According to PET-OMAD-S+D3(BJ) (machine-learned potential), rhombohedral Al2PSb [R3m, no. 160] (-4.5% biaxial strain in the (10-10) plane) has a strain-induced change in total energy of 36.37 meV atom⁻¹ and a mean in-plane stress σ∥ (positive = tensile) of -5.489 GPa.